Simulation summary

Q: What does MGGAC give for ordered GeS0.2Se0.4Te0.4 (Cm, no. 8)?
A: The CBM effective mass is 0.29 m_0.

Task: estimate the PBEsol result for NaRb2TlF6 (R-3, no. 148).
Answer: CBM effective mass 0.72 m_0

Task: estimate the r²SCAN result for ordered LuScS2Br1.5Cl0.5 (Fmm2, no. 42).
Answer: CBM effective mass 1.60 m_0

Q: What does HSE06+D3(BJ) give for TeSePtS6 (Cm)?
A: The CBM effective mass is 0.52 m_0.

Q: What does revTPSS give for GaAl2B2N5 (Imm2)?
A: The CBM effective mass is 0.41 m_0.

Task: estimate the PBEsol result for Be5Se2Te3 (I-4m2).
Answer: CBM effective mass 0.40 m_0

Task: estimate the r²SCAN result for AlIrF6 (R-3, no. 148).
Answer: CBM effective mass 3.80 m_0

Task: estimate the r²SCAN result for ZnAlAsTe (R3m).
Answer: CBM effective mass 0.13 m_0